Computed values

We ran r2SCAN meta-GGA on PuNH (F-43m, No. 216) and found that its E_hull is 0.0 meV per atom, its crystal binding energy relative to isolated atoms is 4.54 eV/atom and its density ρ is 11.38 g cm⁻³.
When Fr2SnBrCl5 (I4mm, No. 107) is calculated with r2SCAN + spin-orbit coupling, the spin-orbit-induced spin splitting in the valence band is 0.00 meV and the SOC-induced conduction-band spin splitting is 0.00 meV.
When TmFe4B (P6/mmm, No. 191) is calculated with r2SCAN meta-GGA (remark: 4f moments left out), the fractional change in magnetic moment per fractional change in volume is 0.77 and the incompressibility K is 156 GPa.
We ran r2SCAN meta-GGA on PdSnAs (F-43m, No. 216) and found that its reflection dip wavelength λ_dip is 510 nm and its reflectivity at the bottom of the spectral dip is 53 %.
We ran r2SCAN+U on K2Fe2(SO4)3 (P212121, No. 19) and found that its calculated E_g^dir is 3.31 eV.
When C24H24N2O8 (P-1) is calculated with r2SCAN+rVV10, the first-neighbor distance r(H–N) is 1.03 Å, the first-neighbor distance r(C–H) is 1.08 Å, the first-neighbor distance r(C–O) is 1.21 Å and the C–C nearest-neighbor distance is 1.36 Å.
We ran r2SCAN+U on FrMn(HSO4)(SO4)·2H2O (P1) and found that its effective hole mass along a direction 4° from the a axis is 2.8 m_0 and its effective mass of holes at 19° to the ac-plane normal is 28 m_0.
When 119Sn Mössbauer spectroscopy of La3MgSn12 (P4/mmm, No. 123) is calculated with r2SCAN meta-GGA, the site-averaged isomer shift δ_IS (CaSnO3 or SnO2 reference) is 2.55 mm/s.
When Ti2Nb2In (C2/m, No. 12) is calculated with r2SCAN meta-GGA, the formation energy per atom is -0.09 eV/atom.
We ran r2SCAN+U on FeTi3Sn2(PO4)6 (P1, No. 1) and found that its DOS effective mass m_d* of the conduction band is 23 m_0, its CB effective density of states at 300 K is 2.7e+21 cm^-3, its gap to the next-higher conduction band in the same spin channel is 0.00 eV, its E_CBM(opposite spin) − E_CBM is 0.02 eV, its m*_DOS,h is 12 m_0 and its VB effective density of states at 300 K is 1e+21 cm^-3.
When BaCaLa2Rh (P4/mmm, No. 123) is calculated with r2SCAN meta-GGA, the unscreened Drude plasma energy is 2.53 eV, the lowest unscreened intraband plasma energy over electric-field directions is 2.24 eV, the lowest plasmon excitation energy is 9.53 eV, the plasmonic figure of merit −ε′/ε″ at 633 nm is 0.10, the solar-weighted absorptance of an optically thick sample is 45 % and the visible light transmittance of a 10 nm film is 32 %.
We ran HSE06 hybrid DFT on Ca2LuBiO6 (P21/c, No. 14) and found that its calculated E_g^dir is 3.87 eV, its calculated band gap including spin-orbit coupling is 3.75 eV and its calculated smallest direct gap including spin–orbit coupling (SOC) is 3.89 eV.
When Sr2Ag16In (R3m, No. 160) is calculated with r2SCAN meta-GGA, the average Bader volume per Sr atom is 20.0 Å3, the average Bader volume per Ag atom is 20.3 Å3 and the average Bader volume per In atom is 21.2 Å3.
When Ca7TeBr12 (R-3, No. 148) is calculated with r2SCAN+rVV10, the calculated smallest direct gap including spin–orbit coupling (SOC) is 4.17 eV.
We ran r2SCAN+rVV10 on Ag3BiBr2Cl6 (C2/m, No. 12) and found that its first-neighbor distance r(Ag–Br) is 2.64 Å, its first-neighbor distance r(Ag–Cl) is 2.65 Å and its first-neighbor distance r(Bi–Cl) is 2.72 Å.
We ran r2SCAN meta-GGA on Y4C7 (P21/c, No. 14) and found that its C44 is 52.5 GPa, its C55 is 65.4 GPa, its C66 is 68.9 GPa, its C15 is -8.7 GPa, its C25 is -2.5 GPa and its C35 is 0.5 GPa.